TiN (100), bare, reaction benzotriazole → C6H5N3* (with its ring open), 10 Pa gas pressure, 1.16 nm² cell by transition-state theory on rev-vdW-DF2//r2SCAN+rVV10 (remark: this method missed its lab check on sticking probabilities) => Arrhenius activation energy E_a with the adsorbed state as initial state, T = 250 °C 0.23 eV, log10 of the rate constant from the adsorbed state in s⁻¹ at 250 °C 10.9, log k_b (base 10, backward reaction, s⁻¹) at 250 °C 7.0, log10 of the site-normalised forward rate (s⁻¹) at 250 °C, reverse step neglected 4.3
amorphous Si3N4, surface groups: 4.3 NH2/nm² + 4.3 NH/nm², reaction N-H* + MoO2Cl2 → N-MoO2Cl* + HCl at a full inhibitor layer of CF3COOH (bound by CF3COOH + NH2* → C2O2F3* + NH3; 3.4 per nm²), less one molecule per cell,, 10 Pa gas pressure, 1.16 nm² cell by transition-state theory on ωB97M-V//r2SCAN+rVV10 (remark: not checked against measurements; its edge-sharing tetrahedra may be unusually reactive; one patch of a glass that a learned potential made; the slab has a lower form; with estimated vibrations) => Arrhenius activation energy E_a with the adsorbed state as initial state, T = 400 °C 1.17 eV, log10 of the rate constant from the adsorbed state in s⁻¹ at 400 °C 4.5, log k_b (base 10, backward reaction, s⁻¹) at 400 °C 12.5, decadic logarithm of the reaction probability per incident molecule at 400 °C -6.2
clean Ru(0001), reaction Ru(PhEt)(Et-chd) → Ru(PhEt)* + Et-chd* (Ru(PhEt)(Et-chd) = (1-ethyl-1,4-cyclohexadiene)(ethylbenzene)ruthenium) at a full inhibitor layer of ethanol (bound by EtOH → C2H5O* + ½ H2; 5.7 per nm²), less one molecule per cell,, 10 Pa gas pressure, 1.57 nm² cell by transition-state theory on optB88-vdW//r2SCAN+rVV10 (remark: not checked against measurements; from a constrained structure, not a true saddle; the inhibitors move aside, over an unknown barrier; the top may be a constrained point on the way into the layer; with estimated vibrations) => Arrhenius activation energy E_a with the adsorbed state as initial state, T = 250 °C 1.81 eV, log10 of the rate constant from the adsorbed state in s⁻¹ at 250 °C -3.8, log k_b (base 10, backward reaction, s⁻¹) at 250 °C 7.8, log10 of the site-normalised forward rate (s⁻¹) at 250 °C, reverse step neglected -11.6
amorphous SiO2 with 4.1 OH per nm², reaction O-H* + HfCp(OMe)3 → O-Hf(C5H5)(OMe)2* + MeOH (HfCp(OMe)3 = (cyclopentadienyl)trimethoxohafnium) at a full inhibitor layer of (dimethylamino)trimethylsilane (bound by SiMe3(NMe2) + H* → SiC3H9* + C2H7N; 2.8 per nm²), 1.45 nm² cell, gas at 10 Pa by transition-state theory on ωB97M-V//r2SCAN+rVV10 (remark: not checked against measurements; one patch of a glass that a learned potential made; the slab has a lower form; with estimated vibrations) => Arrhenius activation energy E_a with the adsorbed state as initial state, T = 250 °C 1.21 eV, log10 of the rate constant from the adsorbed state in s⁻¹ at 250 °C -4.4, log k_b (base 10, backward reaction, s⁻¹) at 250 °C 9.1, decadic logarithm of the reaction probability per incident molecule at 250 °C -15.7
bare Mo(110), reaction C4H7O* + H2O → butanal + OH* at a full inhibitor layer of butanal (bound by butanal → C4H7O* + ½ H2; 5.9 per nm²), 1.54 nm² cell, gas at 10 Pa by transition-state theory on optB88-vdW//r2SCAN+rVV10 (remark: r2SCAN+rVV10 missed its lab check on layers' densities and losses; a higher saddle may lie on the way; the reference surface relaxed to a lower form) => Arrhenius activation energy E_a with the adsorbed state as initial state, T = 250 °C 0.51 eV, log10 of the rate constant from the adsorbed state in s⁻¹ at 250 °C 5.8, log k_b (base 10, backward reaction, s⁻¹) at 250 °C 3.4, decadic logarithm of the reaction probability per incident molecule at 250 °C -8.8
bare Cu(111), reaction Ru(EtCp)2 → C14H17Ru* + H* (by C-H scission; Ru(EtCp)2 = bis(ethylcyclopentadienyl)ruthenium) at a full inhibitor layer of pivalic acid (bound by tBuCOOH → C5H9O2* + ½ H2; 3.4 per nm²), less one molecule per cell,, 1.48 nm² cell, gas at 10 Pa by transition-state theory on r2SCAN+rVV10 (remark: not checked against measurements; the inhibitors move aside, over an unknown barrier; with estimated vibrations) => Arrhenius activation energy E_a with the adsorbed state as initial state, T = 250 °C 1.08 eV, log10(ν / s⁻¹) of the reaction out of the adsorbed state at 250 °C 13.9, log10 of the rate constant from the adsorbed state in s⁻¹ at 250 °C 3.5, log k_b (base 10, backward reaction, s⁻¹) at 250 °C 3.8, decadic logarithm of the reaction probability per incident molecule at 250 °C -7.9
clean W(110), reaction SiH2I2 → SiH2I* + I* at a full inhibitor layer of butanethiol (bound by BuSH → C4H9* + S* + ½ H2; 2.7 per nm²), 10 Pa gas pressure, 1.48 nm² cell by transition-state theory on r2SCAN+rVV10 (remark: not checked against measurements; from a constrained structure, not a true saddle; the inhibitors move aside, over an unknown barrier; the top may be a constrained point on the way into the layer; with estimated vibrations) => Arrhenius activation energy E_a with the adsorbed state as initial state, T = 400 °C 1.00 eV, log10(ν / s⁻¹) of the reaction out of the adsorbed state at 400 °C 12.2, log10 of the rate constant from the adsorbed state in s⁻¹ at 400 °C 4.6, decadic logarithm of the reaction probability per incident molecule at 400 °C -8.9
OH-terminated amorphous Al2O3 (7.2 OH nm⁻²), reaction O-H* + Mo(NMe2)4 → O-Mo(NMe2)3* + HNMe2 (Mo(NMe2)4 = tetrakis(dimethylamido)molybdenum) at a full inhibitor layer of acetylacetone (enol) (bound by Hacac + OH* → C5H7O2* + H2O; 3.6 per nm²), less one molecule per cell,, 10 Pa gas pressure, 1.11 nm² cell by transition-state theory on r2SCAN+rVV10 (remark: not checked against measurements; one patch of a glass that a learned potential made; the slab has a lower form; with estimated vibrations) => Arrhenius activation energy E_a with the adsorbed state as initial state, T = 250 °C 1.77 eV, log10(ν / s⁻¹) of the reaction out of the adsorbed state at 250 °C 9.4, log10 of the rate constant from the adsorbed state in s⁻¹ at 250 °C -7.6, log k_b (base 10, backward reaction, s⁻¹) at 250 °C 9.9, decadic logarithm of the reaction probability per incident molecule at 250 °C -20.0